Calculated properties

Q: What does HISS give for BaLaMgSrTe<sub>4</sub> [#10]?
A: The volume is 34.7 Å³ per atom.